Simulation summary

According to r2SCAN meta-GGA, KCs2P7 (P1, triclinic) has a volume of 34 Å³ per atom.